tetragonal BaLu3 [P4/mmm, No. 123]
functional: LAK
average DOS within approximately ±0.2 eV of the Fermi level: 1.639 states/eV per atom
average vF: 2.204 10⁵ m/s

ScAlTa2O8 [Cmmm]
functional: PBEsol
ΔHf: -3.11 eV atom⁻¹

monoclinic Ag2Pb2S3 [C2/m, No. 12]
functional: HSE06
minimum optical phonon frequency ω_min at the Γ point (imaginary modes negative): -60.35 1/cm

trigonal SrZrTeO6 [P312, No. 149]
functional: PBEsol
elastic modulus C13: 50.69 GPa
elastic modulus C33: 91.69 GPa
elastic modulus C44: 37.13 GPa
VRH Poisson's ratio: 0.302
longitudinal acoustic velocity (polycrystalline average): 5.412 km s⁻¹
transverse acoustic velocity vT in polycrystalline form: 2.881 km s⁻¹

cubic Li2AuBr [Fm-3m, No. 225]
functional: HSE06
calculated bandgap: 0.64 eV

orthorhombic CaIn2O4 [Cmcm, No. 63], under biaxial strain of +1.5% in the (100) plane
functional: PBEsol
minimum optical phonon frequency ω_min at the Γ point (imaginary modes negative): 49.68 1/cm

rhombohedral CsLaIn2I6 [R3, No. 146]
functional: PET-OMAD-S+D3(BJ) (machine-learned potential)
remark: without LO-TO splitting
maximum zone-center phonon frequency (no LO-TO splitting): 125 1/cm

monoclinic Ba2SrCu3O6 [C2/m, No. 12], under biaxial strain of +1.6% in the (100) plane
functional: r2SCAN
remark: without LO-TO splitting
maximum zone-center phonon frequency (no LO-TO splitting): 427 1/cm

Mg2EuAs2 [P-3m1], -1% biaxial strain in the (0001) plane
functional: PBEsol
calculated bandgap: 0.00 eV

cubic Y2NiZn [Fm-3m, No. 225]
functional: SOGGA
volume per atom: 20.0 Å³/atom

monoclinic Mg6SSe2Te3 [Pm, No. 6], +2.4% biaxial strain parallel to (100), zero out-of-plane strain
functional: PET-OMAD-S (machine-learned potential)
E(ε) − E(0): 9.087 meV per atom
⟨σ∥⟩ (tension positive): 2.014 GPa

orthorhombic SnO2 [Pbca, No. 61], under biaxial strain of +1% in the (001) plane
functional: r2SCAN
E(ε) − E(0): 2.360 meV per atom
⟨σ∥⟩ (tension positive): 3.067 GPa